Simulation summary

amorphous In-Zn-O with In:Zn = 1:3, O atom (bonded to 3 Zn; 3.33 Å from the defect) at an O vacancy (charge +2; the missing O was bonded to 4 Zn; nearest metals Zn at 2.4 Å, Zn at 2.5 Å, Zn at 2.5 Å, Zn at 2.6 Å and Zn at 2.8 Å) by r2SCAN meta-GGA (remark: not checked against measurements; a learned potential made the glass; without the cell's charged background, about 0.2 eV higher per unit of positive charge; with the core hole its sign may differ) → initial-state contribution to the O 1s binding energy shift from the average over O atoms in the defect-free film -0.43 eV, defect-induced initial-state shift in the O 1s binding energy of the same atom 0.33 eV
H_i in a-In-Ga-O (In:Ga = 1:1), mean over 5 sites with 2 In around the hydroxyl's O by HSE06 hybrid DFT (remark: a learned potential made the glass; not checked against measurements) → lowest single-hop oxygen-to-oxygen proton migration barrier, charge +1 0.85 eV
adsorbed CHCOH on Ru(0001) by optB88-vdW//rev-vdW-DF2 (remark: the same calculation in rev-vdW-DF2 missed its lab check) → adsorption energy E_ads (negative = bound) -3.48 eV, ΔEf (vs. CH₄(g), H₂O(g), H₂(g)) 1.95 eV
α-cristobalite SiO2(101) with 4.9 single silanols per nm², band of the Si-O stretch of OH bonded to Hf and Si (mixed with the motion of the slab's own bonds; one mode per cell) at the reacting site after the step O-H* + HfBr4 → O-HfBr3* + HBr, 1.6 nm² cell by DFT (PBEsol) (remark: such values missed their lab check in r2SCAN+rVV10; the product may have lower forms; less sure, as it couples to atoms that were held) → harmonic vibrational wavenumber ν̃ 802 cm⁻¹
hydrogen interstitial close to the amorphous HfO₂/amorphous Al₂O₃ interface, site in a-Al₂O₃ at 0.3 Å from interface no. 2, bound to 1 O in the +1 state and to 2 Hf in the -1 state by HSE06 hybrid DFT (remark: one site in one model; shallow levels aren't counted; its depth differs with its charge) → lowest-formation-energy charge state with the Fermi level at the valence band edge of amorphous HfO₂ 1 e, q(EF = E_CBM), a-HfO₂ -1 e
clean RuAl(110) surface, C atom (bonded to H and 2 C, and to 2 Ru and Al of the surface; one of 3 alike) of intact adsorbed NiCp2, surface coverage 1.00 nm⁻² by r²SCAN ΔSCF on r²SCAN+rVV10 geometries (remark: its lab check passed, but had no case like this; partly dissociated, with a bond stretched by over 18%) → EB(C 1s) (EF = 0, calibrated to one experimental line) 284.76 eV
gaseous InH2(SiMe3), name: dihydrido(trimethylsilyl)indium by binary-encounter-Bethe (BEB) theory on Hartree-Fock orbitals with an ωB97M-V threshold (remark: not checked against measurements) → total ionization cross section at an incident electron energy of 70 eV 17.0 Å², total ionization cross section at an incident electron energy of 100 eV 16.3 Å², total ionization cross section at an incident electron energy of 200 eV 12.8 Å², total ionization cross section at an incident electron energy of 500 eV 7.51 Å², total ionization cross section at an incident electron energy of 1000 eV 4.57 Å²
hydroxylated monoclinic ZrO2(-111), with 4.5 bridging OH per nm², surface Zr atom (bonded to 6 O, and to O of the adsorbate; 1.8 Å below the adsorbate-free surface's top heavy atom) beside reacted MeSO3H (split into CH3O3S (on Zr) and H (on O)), coverage 0.75 per nm² by PBEsol ΔSCF on r²SCAN+rVV10 geometries (remark: its lab check passed, but had no case like this; its calibration, in a metal, may not carry over; other products may be lower; less sure for a transition metal in a compound) → binding energy Eb of the zirconium 3d5/2 level with respect to the vacuum level of the surface without adsorbates (calibrated to one measured line) 185.94 eV
ZnInGaO₄ (R3m), Fᵢ center, ordered host, defect in charge state -1 by DFT (PBEsol) (remark: its small supercell probably lowers the symmetry) → on-site force constant of F along the softest direction 4.5 eV/Å², intermediate principal value of the onsite force-constant tensor Φii of the fluorine atom 19.6 eV/Å², largest eigenvalue of the on-site force-constant matrix of F 19.7 eV/Å²
Ir(Me-amd)(CO)₂/H₂O process for thermal Ir ALD on Ir(111), doses: 10 Pa for 2 s then 100 Pa for 10 s, with 5 s purges, Me-amd: N,N'-dimethylacetamidinate by a mean-field microkinetic model on r²SCAN+rVV10//rev-vdW-DF2 (worse than guessing on published processes) (remark: this model missed its lab check; the model has no sink for the precursor's carbon, so any that stays limits growth; self-limited growth; growth that counts as self-limited may still rise with the dose) → net growth per cycle of iridium at a deposition temperature of 300 °C 7.3 atoms/nm²
reaction 7 AlH3(N(CH3)3)(g) + Ta(CH3)3Cl2(g) → Al3Ta(s) + 3 AlH2(CH3)(g) + AlHCl2(g) + 7 N(CH3)3(g) + 7 H2(g) by RPBE//rev-vdW-DF2 (remark: this method missed its lab check, putting depositions too far uphill) → electronic reaction energy ΔEr -0.72 eV, ΔrG at 200 °C, pi = 1 bar for every gas -7.56 eV, ΔrG at 300 °C, pi = 1 bar for every gas -8.86 eV, ΔrG at 400 °C, pi = 1 bar for every gas -10.16 eV
wurtzite GaN, nearest-neighbor Hᵢ–Fe_Ga pair, charge +1, spin 5/2, about C3v symmetry, nucleus: Fe with 4 N at 1.91 to 2.21 Å, 1 H at 2.04 Å and 3 Ga at 2.65 Å, part of the defect and with the most spin by r²SCAN on HSE06 geometries → spin-up minus spin-down electron count in the atom's Voronoi cell 3.835 electrons
Al (Fm3̄m), cleavage along a (111) plane doped with Y at Al sites, yttrium sheet concentration 3.63/nm², equivalent to 1 in every 4 primitive planar cells, neutral supercell, split at an interlayer distance of 2.30 Å by r2SCAN meta-GGA (remark: not checked against measurements) → rigid ΔW_sep per Y atom (doped minus pure crystal) -0.11 eV, maximum traction under rigid separation 12.4 GPa, peak traction change Δσ_max/σ_max,0 relative to the pure crystal -8.8 %
Ge(SiH₃)(OH)₂-SiH₃ + HOCl reaction in water (Ge–Si bond oxidation, cluster model of SiGe), 1 M etchant, +3 explicit H2O, multi-step oxidation by r²SCAN-D4/SMD//B3LYP-D4 (remark: this method missed its lab check) → ΔG of the reactant complex vs. separated reactants (25 °C) 9.5 kJ/mol, first transition-state Gibbs energy referenced to infinitely separated reactants (silicon–oxygen bond formation and 2 hydrogen transfers, 25 °C) 50.6 kJ/mol, free energy at 25 °C of the 1st intermediate, before bond scission, taking the separated reactants as zero 30.6 kJ/mol, Gibbs energy of the second intermediate relative to the separated reactants (with the bond whole, 25 °C) 28.2 kJ/mol, Gibbs energy of the third transition state relative to the separated reactants (Ge-O forms, Ge-Si breaks and O-Cl breaks, 25 °C) 42.8 kJ/mol, Gibbs free energy of the product complex relative to the separated reactants at 25 °C -382.5 kJ/mol
isolated AlN(110) slab of 10 cation planes built from the B1 (Fm-3m) phase, clean slab by HSE06 on r²SCAN+rVV10 geometries (remark: not checked against measurements; the k-mesh can miss a band edge) → electron affinity from the bulk CBM, averaged over both surfaces -0.24 eV
single Rh adatom at an Cu-substituted B-type step of Rh(111), with every second edge atom replaced by Cu by transition-state theory on PBEsol (remark: the same calculation in r2SCAN+rVV10 missed its lab check on barriers; the adatom is metastable, as it's lower once it enters or rearranges the surface; the added element's arrangement is assumed; the prefactor is assumed, and may be tenfold off) → push-out rate per path for descending the step at 25 °C 8.2e+09 s⁻¹, push-out rate per path for descending the step at 100 °C 2.5e+10 s⁻¹, push-out rate per path for descending the step at 250 °C 9.1e+10 s⁻¹